Simulation summary

Within DFT (r2SCAN), CeNiMg (P-62m) is found to have a volume per atom of 20.2 Å^3/atom. Within PET-OMAD-S (machine-learned potential), Pb4CdTe5 (I4/mmm, no. 139) (-1% biaxial strain in the (001) plane) is found to have a strain-induced change in total energy of 2.411 meV/atom and an average in-plane normal stress (+ tensile, − compressive) of -1.226 GPa. Within DFT (r2SCAN), Pb2SnTiO6 (Fm-3m, no. 225) is found to have a cell length a of 8.021 Å, a crystal density of 8.713 g/cm3, a mean nearest-neighbor separation of 2.145 Å, a minimum first-shell coordination distance d_min of O of 1.961 Å and a longest center-to-vertex distance in the O coordination polyhedron of 2.050 Å. AlSb (Cmcm, no. 63) was studied in WC, where its electronic density of states near the Fermi level (within about 0.2 eV) equals 0.339 states/eV per atom and its average v_F equals 8.278 10⁵ m/s. ordered GaTe0.5S0.5 (P4/mmm, no. 123) (at 3 GPa) was studied in DFT (r2SCAN) (remark: doubtful), where its electronic density of states near the Fermi level (within about 0.2 eV) equals 0.316 states/eV per atom. Within DFT (PBEsol), NiTiO3 (R32, no. 155) (R32 order with 12% unlike pairs) is found to have an electronic density of states near the Fermi level (within about 0.4 eV) of 0.372 states/eV per atom, a near-E_F spin polarization of -10.44 %, a largest single-site spin moment (m_max) of 1.362 μB and a total energy with respect to the R32 configuration with 88% unlike-atom pairs of 52.06 meV/atom. In experiments on NiTiO3 (R-3), the ordered moment is 2.3 μB (for Ni, neutron diffraction). Fe3CoPt4 (C2/m, no. 12) was studied in PBEsol+DMFT, where its largest lasting magnetic moment of any d shell in the paramagnetic regime equals 2.596 μB and its largest unscreened (instantaneous) d-shell local moment equals 2.828 μB. Within DFT (r2SCAN), In3GaPAs3 (P3m1, no. 156) (-1.5% biaxial strain in the (0001) plane) is found to have a strain-induced change in total energy of 5.369 meV/atom and an average in-plane normal stress (+ tensile, − compressive) of -2.176 GPa. Within AM05, MgCd2Zn2O5 (Cm, no. 8) is found to have a directionally averaged hole effective mass (harmonic mean) of 0.384 m₀. ZrAu2Al (P6_3/mmc, no. 194) was studied in DFT (r2SCAN), where its cell length a equals 4.421 Å, its cell length c equals 8.728 Å, its crystal density equals 11.51 g/cm3, its mean nearest-neighbor separation equals 2.730 Å, its minimum first-shell coordination distance d_min of Zr equals 2.914 Å and its longest center-to-vertex distance in the Zr coordination polyhedron equals 2.959 Å. Within DFT (PBEsol), ordered In0.75Al0.25Sb (Pmm2, no. 25) is found to have a volume per atom of 33.2 Å^3/atom. Y3SiN (Pm-3m, no. 221) was studied in SevenNet-l3i5 (machine-learned potential), where its formation energy from the elements equals -1.00 eV per atom. Na2MgZnF6 (R3, no. 146) was studied in DFT (PBEsol), where its volume per atom equals 12.1 Å^3/atom. CdHfF6 (P4/mmm, no. 123) (-0.75% biaxial strain in the (001) plane) was studied in SevenNet-0+D3(BJ) (machine-learned potential), where its strain-induced change in total energy equals 1.579 meV/atom and its average in-plane normal stress (+ tensile, − compressive) equals -1.644 GPa. Within LAK, ZrTe (P-6m2, no. 187) (-2.4% uniaxial strain along [11-20]) is found to have an electronic density of states near the Fermi level (within about 0.2 eV) of 0.126 states/eV per atom. hexagonal Laves phase Mn2Co3Ge was studied in WC, where its electronic density of states near the Fermi level (within about 0.4 eV) equals 1.079 states/eV per atom, its near-E_F spin polarization equals -48.82 % and its largest single-site spin moment (m_max) equals 3.412 μB.